DFT results

With DFT-r2SCAN, we obtain for orthorhombic NaTaWS₄ [Pmma, no. 51] a net magnetic moment of 0.0 μB/atom.